- (10-14) facet of MnCl2, reaction Mn* + NH3(g) → Mn(NH3)* at a top Mn atom (originally bonded to 5 Cl), 1.58 nm² supercell: rev-vdW-DF2//r²SCAN+rVV10 (remark: not checked against measurements) ligand uptake energy (negative = exothermic) -0.97 eV
- amorphous In-Zn-O with In:Zn = 5:1, In atom (bonded to 6 O at 2.07 to 2.58 Å), defect-free, melt-quenched sample 2: HSE06 on r²SCAN geometries (remark: such values missed their lab check, which had only other elements; a learned potential made the glass) ¹¹⁵In nuclear quadrupole coupling constant (C_Q) 305 MHz
- cyclo[C(CH)CCHCHCH]* on Pt(111): optB88-vdW//rev-vdW-DF2 (remark: the same calculation in rev-vdW-DF2 missed its lab check) formation energy relative to CH4(g) and H2(g) 6.65 eV
- bare (111)-oriented aluminum surface, Cl atom (bonded to Al of the surface) of the adsorbed product of the step MoCl5 → MoCl4* + Cl*, areal coverage of 0.91 per square nanometer: r²SCAN+rVV10 (remark: the product may have lower forms) adsorbate–substrate bond distance d(Cl–Al) 2.18 Å, height relative to the topmost heavy atom of the surface before adsorption 2.5 Å